## Pt4AgPdSi2 in Cm, #8
DFT (PBEsol) results
average volume per atom: 14.8 Å^3/atom

## Pd6CuAu in P2/m, #10, at the lattice parameters of Ni6CuAu
N12 results
density of electronic states g(E) within roughly 0.2 eV on either side of the Fermi level: 1.109 states/eV per atom

## B2 MnPd, +2.4% equibiaxial strain in (001)
hybrid DFT (HSE06) results
remark: not the ground state
density of electronic states g(E) within roughly 0.2 eV on either side of the Fermi level: 0.299 states/eV per atom
spin polarization around the Fermi energy: -21.39 %
largest atomic spin magnetic moment: 4.480 μ_B
average of the two in-plane principal stresses (tension taken as positive): 1.201 GPa
measured: unstrained MnPd (P4/mmm): ordered moment = 4.4 μB (for Mn, neutron diffraction)

## VPO5 in P42/mbc, +2% uniaxial strain along [001]
DFT (r2SCAN) results
static k value: 11.2

## CoPt2Ni9 in P4/mmm
DFT (PBEsol) results
formation energy: -0.04 eV/atom

## SnS in I4/mmm
RPA@r2SCAN results
remark: doubtful: it includes the strain energy of another functional's geometry
formation energy: -0.49 eV/atom
measured: SnS (Pnma): formation enthalpy = -100 kJ/mol (298 K)

## K3Tl2Br5 in I4/mmm, #139
evGW@r2SCAN results
computed Eg (direct): 4.925 eV

## RhCo4Ga5 in P4/mmm
SevenNet-l3i5 (machine-learned potential) results
C44: 69.43 GPa
polycrystalline Poisson's ratio ν (Hill average): 0.380